Simulation summary

| Compound | Space group | Method | Result |
|---|---|---|---|
| NbPt2Cu | Pmmm | PET-OMat-S (machine-learned potential) | incompressibility 223 GPa |
| HfMnAu₄ intermetallic | #123 | HSE06 | atomic volume 17.9 A^3/atom |
| YLiSSe | #35 | GW (G₀W₀@PBEsol) | theoretical smallest valence-to-conduction band gap at the same k-point 3.176 eV |
| AgF₂H | #194 | r2SCAN | mass per unit volume 4.363 g/cm³; average distance from each atom to its closest neighbor 1.466 Å; avg. NN distance at the Ag site (6 neighbors) 2.460 Å |